First-principles data

Compound; Space group; Case; Functional; Result
rhombohedral Sn2Cd15Sr2; R-3m; (21-31) slab; r2SCAN meta-GGA; surface formation energy 0.63 J m-2
monoclinic Zn4P6S18; C2/m; -; r²SCAN+rVV10; "crystal density 2.72 g/cm^3; energy above the lowest-energy combination of other phases -7 meV/atom; E_coh per atom 3.43 eV per atom"
Pr3Bi2Te; C2/c; -; r²SCAN+rVV10; K0 58 GPa
Ag6Zn7; I4/mmm; (110) surface; DFT (PBEsol); work function φ 4.69 eV